DFT results

trigonal HgS2Zn(11-20) in P3m1, film thickness 7.9 Å by GGA-PBEsol => CBM depth below vacuum 4.38 eV
In4PAs2Sb in Cmmm by LDA => calculated band gap 0.00 eV